Simulation summary

H interstitial defect in amorphous InGaZnO4, cooling rate = 270 K/ps, EF at the CBM, referenced to ½H2 by HSE06 (relaxed in HSE06) (remark: a learned potential made the glass; the activation energy is too high, to judge by measurements) → standard deviation over samples of the lowest formation energy plus long-range migration barrier (charge +1) 0.13 eV
oxygen vacancy in amorphous Ga–Zn–O (Ga:Zn = 5:1), EF at the CBM, referenced to ½O2 by HSE06 (relaxed in HSE06) (remark: a learned potential made the glass; not checked against measurements) → standard deviation over samples of the lowest formation energy plus long-range migration barrier (charge +2) 0.22 eV
oxygen vacancy in 1:1:4 amorphous In-Ga-Zn oxide (In:Ga:Zn cation ratio), EF at the CBM, referenced to ½O2 by HSE06 (remark: a learned potential made the glass; not checked against measurements) → standard deviation over samples of the lowest formation energy plus long-range migration barrier (charge +2) 0.17 eV
oxygen vacancy in amorphous In–Ga–O (In:Ga = 3:1), EF at the CBM, referenced to ½O2 by HSE06 (relaxed in HSE06) (remark: a learned potential made the glass; not checked against measurements) → standard deviation over samples of the lowest formation energy plus long-range migration barrier (charge +2) 0.26 eV
oxygen vacancy in 3:1:1 amorphous In-Ga-Zn oxide (In:Ga:Zn cation ratio), EF at the CBM, referenced to ½O2 by HISS (remark: a learned potential made the glass; not checked against measurements) → standard deviation over samples of the lowest formation energy plus long-range migration barrier (charge +2) 0.30 eV
a-In2O3 containing one V_O, EF at the CBM, referenced to ½O2 by r²SCAN (remark: a learned potential made the glass; not checked against measurements) → standard deviation over samples of the lowest formation energy plus long-range migration barrier (charge +2) 0.24 eV
H_i in a-In-Ga-O (In:Ga = 2:1), EF at the CBM, referenced to ½H2 by DD-PBE0 (remark: a learned potential made the glass; the activation energy is too high, to judge by measurements) → standard deviation over samples of the lowest formation energy plus long-range migration barrier (charge +1) 0.08 eV
H_i in a-Ga-Zn-O (Ga:Zn = 1:1), EF at the CBM, referenced to ½H2 by DD-PBE0 (remark: a learned potential made the glass; the activation energy is too high, to judge by measurements) → standard deviation over samples of the lowest formation energy plus long-range migration barrier (charge +1) 0.07 eV
oxygen vacancy in 4:1:1 amorphous In-Ga-Zn oxide (In:Ga:Zn cation ratio), EF at the CBM, referenced to ½O2 by HSE06 (remark: a learned potential made the glass; not checked against measurements) → standard deviation over samples of the lowest formation energy plus long-range migration barrier (charge +2) 0.32 eV
interstitial H in amorphous In-Ga-Zn oxide (In:Ga:Zn = 1:4:1), Fermi level at the conduction band minimum, against ½H2 by r²SCAN (remark: a learned potential made the glass; the activation energy is too high, to judge by measurements) → standard deviation over samples of the lowest formation energy plus long-range migration barrier (charge +1) 0.10 eV
oxygen vacancy in amorphous Ga–Zn–O (Ga:Zn = 1:5), EF at the CBM, referenced to ½O2 by HSE06 (relaxed in HSE06) (remark: a learned potential made the glass; not checked against measurements) → standard deviation over samples of the lowest formation energy plus long-range migration barrier (charge +2) 0.34 eV
oxygen vacancy in 1:1:2 amorphous In-Ga-Zn oxide (In:Ga:Zn cation ratio), EF at the CBM, referenced to ½O2 by HSE06 (relaxed in HSE06) (remark: a learned potential made the glass; not checked against measurements) → standard deviation over samples of the lowest formation energy plus long-range migration barrier (charge +2) 0.19 eV